DFT results

| compound | symmetry | case | theory | remark | refractive index at a wavelength of 589 nm |
|---|---|---|---|---|---|
| Nb3Ru | Pm-3n | - | GGA-PBEsol | doubtful: two programs disagree under PBEsol | 4.075 |
| MgCd3 | Pmmn | on the lattice of MgAg3 | GGA-PBEsol | doubtful | 3.599 |